DFT results

## SnZrS3Se in P3m1, no. 156
HSE06 results
calculated energy band gap: 1.41 eV

## SrHOBr in P6_3mc, no. 186
SevenNet-l3i5 (machine-learned potential) results
remark: without LO-TO splitting
highest optical phonon frequency at Γ: 3662 cm⁻¹

## Zn3Mg2SeTe4 in R3m, no. 160
PBEsol results
lowest q = 0 optical phonon frequency ν_opt (minus sign if imaginary): 27.97 cm⁻¹

## Al6AgCuTi4 in C2/m, no. 12
r²SCAN results
density of states within about 0.4 eV of the Fermi energy: 0.484 states/eV per atom

## WTi2 in I4/mmm, no. 139
SevenNet-0 (machine-learned potential) results
remark: without LO-TO splitting
highest optical phonon frequency at Γ: 253 cm⁻¹

## Ni3PtSr2 in R-3m, no. 166
MACE-MPA-0 (machine-learned potential) results
VRH shear modulus G: 37.31 GPa
E_Hill: 97.87 GPa
elastic stiffness coefficient c11: 135.9 GPa
elastic stiffness coefficient c12: 57.14 GPa
elastic stiffness coefficient c13: 63.35 GPa
elastic stiffness coefficient c33: 140.8 GPa

## ZnGaZr6 in P-6m2, no. 187
r²SCAN results
formation energy per atom: -0.22 eV per atom

## RbCsH2S2 in Pm, no. 6
r²SCAN results
electron effective mass m*: 0.41 m_e